{"formula": "TiN(111) with NH adsorbed at full coverage in the would-be N positions of the next layer", "case": "bis(ethylcyclopentadienyl)ruthenium adsorbed, at a gas pressure of 10 Pa, in a 0.93 nm² simulation cell", "xc": "transition-state theory on r²SCAN+rVV10", "remark": "not checked against measurements", "log10 of the equilibrium fractional coverage by the intact molecule, ignoring reactions (250 °C)": -4.6}
{"formula": "SiOCH model surface of methylated a-SiO2 (2.8 Si-CH3/nm², 1.4 OH/nm²)", "case": "FC6H4NH2 adsorbed, at a gas pressure of 10 Pa, in a 1.45 nm² simulation cell", "xc": "transition-state theory on HSE06-D3(BJ)//r²SCAN+rVV10", "remark": "not checked against measurements; one patch of a glass that a learned potential made; the slab may have a lower form", "log10 of the equilibrium fractional coverage by the intact molecule, ignoring reactions (250 °C)": -4.4}
{"formula": "amorphous Si3N4 with 4.3 NH2 and 4.3 NH per nm²", "case": "tricarbonyl(trimethylenemethane)ruthenium adsorbed on a full inhibitor layer of benzotriazole (bound by benzotriazole + NH2* → C6H4N3* + NH3; 3.4 per nm²), 1.16 nm² cell, gas at 10 Pa", "xc": "transition-state theory on HSE06-D3(BJ)//r²SCAN+rVV10", "remark": "not checked against measurements; one patch of a glass that a learned potential made; the slab has a lower form; with estimated vibrations", "log10 of the equilibrium fractional coverage by the intact molecule, ignoring reactions (250 °C)": -8.4}
{"formula": "amorphous Al2O3 with 7.2×10¹⁴ OH/cm²", "case": "MoO2Cl2 adsorbed on a full inhibitor layer of aniline (bound by aniline + OH* → C6H6N* + H2O; 4.5 per nm²), at a gas pressure of 10 Pa, in a 1.11 nm² simulation cell", "xc": "transition-state theory on HSE06-D3(BJ)//r²SCAN+rVV10", "remark": "not checked against measurements; one patch of a glass that a learned potential made; the slab has a lower form; with estimated vibrations", "log10 of the equilibrium fractional coverage by the intact molecule, ignoring reactions (400 °C)": -10.5}
{"formula": "amorphous HfO2 with 6.7 OH per nm²", "case": "butylphosphonic acid adsorbed, 1.19 nm² cell, gas at 10 Pa", "xc": "transition-state theory on r²SCAN+rVV10", "remark": "not checked against measurements; one patch of a glass that a learned potential made", "log10 of the equilibrium fractional coverage by the intact molecule, ignoring reactions (250 °C)": 0.0}
{"formula": "clean Ru(0001)", "case": "tricarbonyl(1,3-cyclohexadiene)ruthenium adsorbed on a full inhibitor layer of butanal (bound by butanal → C4H7O* + ½ H2; 3.8 per nm²), at a gas pressure of 10 Pa, in a 1.57 nm² simulation cell", "xc": "transition-state theory on r²SCAN+rVV10", "remark": "not checked against measurements; with estimated vibrations", "log10 of the equilibrium fractional coverage by the intact molecule, ignoring reactions (250 °C)": -7.7}
{"formula": "clean Cu(111)", "case": "RuO4 adsorbed on a full inhibitor layer of benzenethiol (bound by PhSH → C6H5S* + ½ H2; 5.4 per nm²), at a gas pressure of 10 Pa, in a 1.48 nm² simulation cell", "xc": "transition-state theory on optB88-vdW//r²SCAN+rVV10", "remark": "not checked against measurements; the adsorbed precursor is ionized, so this holds only at about one per cell; with estimated vibrations", "log10 of the equilibrium fractional coverage by the intact molecule, ignoring reactions (250 °C)": -3.2}
{"formula": "clean W(110)", "case": "TaCl5 adsorbed on a full inhibitor layer of butanethiol (bound by BuSH → C4H9* + S* + ½ H2; 2.7 per nm²), at a gas pressure of 10 Pa, in a 1.48 nm² simulation cell", "xc": "transition-state theory on optB88-vdW//r²SCAN+rVV10", "remark": "not checked against measurements; it binds more strongly between the inhibitors; rates may be too high at low temperature; with estimated vibrations", "log10 of the equilibrium fractional coverage by the intact molecule, ignoring reactions (400 °C)": -6.4}